Sr$_3$Ga$_2$O$_6$ in No. 139, Zn at an interstitial site (Zn$_{i}$)
functional: a hydrogen-like model (on r²SCAN's band mass)
remark: a hydrogen-like estimate
E$_C$ − E$_D$: 0.02 eV
deepest defect transition level, from the nearer of the VBM and CBM: 0.09 eV

pseudobrookite-type CoTi$_2$O$_5$
functional: r²SCAN+U
cell volume per atom: 11.5 A^3/atom